First-principles data

Calculations on NiPdO₃ (Imm2, orthorhombic) with r2SCAN+U yield a shear modulus of 65.9 GPa, a Young's modulus of 174 GPa, a Poisson ratio of 0.32, a density of 6.45 g/cm³, a hydrostatic bulk modulus of 156 GPa and a universal anisotropy index of 2.2.

With r2SCAN+rVV10, we obtain for C₁₂H₁₂Br₄N₂O₄ (C2/c, monoclinic) an electrons per atom (filled shells, N 2p) of 3.4, a band centre from the valence band top (filled shells, N 2p) of -4.83 eV, an electrons per atom (filled shells, Br 4p) of 5.0 and a band centre from the valence band top (filled shells, Br 4p) of -2.29 eV.

With DFT-r2SCAN, we obtain for La₁₀Ga₃Sb₃ (P6̄2m, hexagonal) a volume of 32.8 Å³ per atom.

Calculations on BiSbTe₃ (P2/m, monoclinic) with r2SCAN+rVV10 shifted to the HSE06 gap yield a theoretical onset above band gap of 0.22 eV, an onset of direct absorption at 10 per μm of 1.14 eV, a direct absorption at 589 nm of 95 per μm and an efficiency of an ideal solar cell 0.5 μm thick by direct absorption of 17.9 %.

Calculations on C8H12FeKN8 (C2/c) with r2SCAN+rVV10 shifted to the HSE06 gap yield an onset of direct absorption at 1 per μm of 3.18 eV, a theoretical onset above band gap of 0.10 eV, an onset of direct absorption at 10 per μm of 4.71 eV, a direct absorption at 589 nm of 0.00 per μm and an efficiency of an ideal solar cell 0.5 μm thick by direct absorption of 0.6 %.

With DFT-r2SCAN, we obtain for Ti₂AlB₂ (Cmmm, orthorhombic) a mean Bader basin volume (Ti) of 9.7 Å³, a mean Bader basin volume (Al) of 14.1 Å³ and a mean Bader basin volume (B) of 11.5 Å³.

With DFT-r2SCAN, we obtain for UCrGa₂ (P2₁/m, monoclinic) a states at Fermi level with spin-orbit coupling of 0.50 per eV per atom.

With r2SCAN + spin-orbit coupling, we obtain for PSI (P2₁2₁2₁, orthorhombic) a valence spin splitting of 0.00 meV, a valence spin splitting coefficient α of 0.10 eV Å, a conduction spin splitting of 67 meV and a conduction spin splitting coefficient α of 0.55 eV Å.